Computed values

## InBi (space group No. 129), (001)-oriented surface, 14.6 Å thick layer
PW91 results
remark: doubtful: it includes the strain energy of another functional's geometry
E_surf: 0.15 J m⁻²

## ordered Hf0.5Ti0.5N (space group No. 59), (010)-oriented surface, 4.4 Å thick layer
r2SCAN results
E_surf: 1.59 J m⁻²

## TiPdGe (space group No. 189), (10-10)-oriented surface, 3.8 Å thick layer
PET-OMat-S (machine-learned potential) results
E_surf: 1.52 J m⁻²

## WSiC2 (space group No. 156), (11-20)-oriented surface, 9.3 Å thick layer
PBE results
remark: doubtful: it includes the strain energy of another functional's geometry
E_surf: 2.03 J m⁻²

## SiO2 (space group Pna21), (100) surface, 10.2 Å film
LDA results
remark: doubtful: it includes the strain energy of another functional's geometry
E_surf: 2.20 J m⁻²
lab value: SiO2 (phase not stated): mean surface energy 0.287 J/m² (surface free energy in vacuo)

## In5NP3As (space group Imm2), (010) surface, 6.1 Å film
PET-OMat-S (machine-learned potential) results
E_surf: 0.62 J m⁻²

## HgGeNAs (space group No. 156), (11-20)-oriented surface, 7.7 Å thick layer
PBE results
E_surf: 0.27 J m⁻²

## Nb2Cr2CN (space group P4mm), (110) surface, 8.6 Å film
LDA results
remark: doubtful: it includes the strain energy of another functional's geometry
E_surf: 2.32 J m⁻²

## NbTi (space group Cmmm), (100) surface, 6.4 Å film
LDA results
remark: doubtful: it includes the strain energy of another functional's geometry
E_surf: 2.46 J m⁻²

## CoCuSi2 (space group No. 31), (010)-oriented surface, 10.4 Å thick layer
PW91 results
remark: doubtful: it includes the strain energy of another functional's geometry
E_surf: 1.80 J m⁻²

## In5NAs4 (space group R3m), (11-20) surface, 8.5 Å film
LDA results
remark: doubtful: it includes the strain energy of another functional's geometry
E_surf: 0.48 J m⁻²

## ordered HfGe0.5Si1.5 (space group No. 5), (100)-oriented surface, 8.8 Å thick layer
r2SCAN results
remark: doubtful: it includes the strain energy of another functional's geometry
E_surf: 1.75 J m⁻²

## MgSiN2 (space group No. 156), (11-20)-oriented surface, 6.2 Å thick layer
r2SCAN results
remark: doubtful: it includes the strain energy of another functional's geometry
E_surf: 1.11 J m⁻²

## ordered LiCl0.5I0.5 (space group No. 166), (11-20)-oriented surface, 8.0 Å thick layer
RPBE results
E_surf: 0.10 J m⁻²

## Bi2Sb2S3Te3 (space group No. 8), (010)-oriented surface, 4.1 Å thick layer
PET-OMAD-S (machine-learned potential) results
E_surf: 0.22 J m⁻²

## CaAl2Ge2 (space group No. 164), (11-20)-oriented surface, 4.2 Å thick layer
PET-MAD-S 1.6 (machine-learned potential) results
E_surf: 0.94 J m⁻²